Calculated properties

the production of NH2⁻ plus TaF4 by dissociative attachment of a free electron to vapor-phase TaF4(NH2) was studied in CCSD(T)//ωB97X-D3(BJ) (remark: not checked against measurements), where its minimum energy thermochemically required for the reaction at 0 K equals 3.50 eV. the elementary step SiHCl3* → SiHCl2* + Cl* on CoSi(100) (Co/Si termination, CO precoverage 3.4 nm⁻²) (A = 1.17 nm²) was studied in r2SCAN+rVV10//rev-vdW-DF2 (remark: the same calculation in rev-vdW-DF2 missed its lab check on clean surfaces' barriers; only an estimate, as no saddle converged; the slab's lower magnetic state isn't used; the clean surface's value is doubtful), where its difference in gas-referenced transition-state energy between the covered and clean surfaces (covered − clean) equals -0.06 eV. Within r2SCAN+rVV10//rev-vdW-DF2, SiF2I2* dissociation to SiF2I* + I* on the Ti5Si3(0001) surface exposing both Si and Ti (remark: the same calculation in rev-vdW-DF2 missed its lab check; run without spin, with rev-vdW-DF2's change with spin added; the program warned about an electronic state; it probably has a faster way to split) is found to have a transition-state level on the energy profile, with the gas-phase reactant as zero of -2.56 eV. a Si dangling bond (backed by three N) with added H near the interface of Si3N4 on the polar faces of Al0.25Ga0.75N (1.0 Å into the amorphous Si3N4 from interface 2, the N face, (000-1), of Al0.25Ga0.75N against Si3N4) was studied in HISS (remark: one site in one model; shallow levels aren't counted; a lower structure may be missing; a form with H as a separate proton is probably lower), where its stable charge state for E_F from E_V to E_C in Al0.25Ga0.75N equals 0.00 e.